First-principles data

LaAgOTe in P3m1 was studied in MACE-MPA-0 (machine-learned potential) (remark: without LO-TO splitting), where its highest-frequency Γ mode without LO–TO splitting equals 324 1/cm.
SnCSi6 in P-42m was studied in GGA-PBE, where its a-axis length equals 5.378 Å, its lattice parameter c equals 5.254 Å, its mass density equals 3.270 g/cc, its mean distance to the closest neighbouring atom equals 2.175 Å, its shortest bond length from Si to its first coordination sphere equals 2.027 Å and its distance from silicon to the furthest atom in its first coordination sphere equals 2.377 Å.
Within PET-OMat-S (machine-learned potential), TiWO5 in Pmn21 (+1.6% biaxial strain in the (001) plane, other dimensions held) is found to have a strain energy Es of 7.626 meV atom⁻¹ and a mean biaxial stress (tension positive) of 5.230 GPa.
In the lab, unstrained AlN (zinc blende, F-43m) shows a band gap of 5.34 eV (indirect). cubic aluminum nitride in F-43m (+2.25% biaxial strain in the (111) plane) was studied in HSE06@PBE, where its calculated bandgap equals 4.41 eV.
Within r²SCAN+rVV10, Sr3Nb2S7 in C2/m (at 1 GPa) is found to have a calculated bandgap of 0.00 eV.
In2NiSn in Fm-3m was studied in PET-OMat-S (machine-learned potential) (remark: without LO-TO splitting), where its highest-frequency Γ mode without LO–TO splitting equals 108 1/cm.
ZnHfO3 in R3c was studied in GGA-PBEsol, where its calculated Eg (direct) equals 3.536 eV.
Within GGA-PBE, CdHgTe2 in R3m (+1.5% uniaxial strain along [0001]) is found to have an average volume per atom of 37.3 Å3/atom.
Within r²SCAN, a 2D slab of WHfTe4 is found to have a mean distance to the closest neighbouring atom of 2.786 Å, a thickness excluding van der Waals radii of 3.625 Å, an a-axis length of 3.763 Å, a lattice constant b of 6.498 Å and an average distance from the Hf site to its 8 nearest neighbors of 3.071 Å.
ZrPtP2Cl2 in P2/m was studied in MACE-MPA-0 (machine-learned potential), where its average volume per atom equals 20.9 Å3/atom.
Within GGA-PBEsol, AuCdPb8 in C222 (on the lattice of AuCdSn8) is found to have a mean distance to the closest neighbouring atom of 2.870 Å and an average distance from the Pb site to its 4 nearest neighbors of 2.985 Å.
NiSi2 in Fm-3m was studied in GFN1-xTB (tight binding) (remark: without LO-TO splitting), where its highest-frequency Γ mode without LO–TO splitting equals 185 1/cm.